Computed values

| compound | symmetry | method | result |
|---|---|---|---|
| YMnSi2 | Cmcm | DFT-r2SCAN | yttrium 4d density of states at the Fermi energy per eV per yttrium atom 0.33; manganese 3d density of states at the Fermi energy per eV per manganese atom 0.43; silicon 3p density of states at the Fermi energy per eV per silicon atom 0.10 |
| Ca3Ge3Si | C2/m | DFT-r2SCAN | calcium 3d density of states at the Fermi energy per eV per calcium atom 0.37; germanium 4s density of states at the Fermi energy per eV per germanium atom 0.024; germanium 4p density of states at the Fermi energy per eV per germanium atom 0.32; silicon 3p density of states at the Fermi energy per eV per silicon atom 0.14 |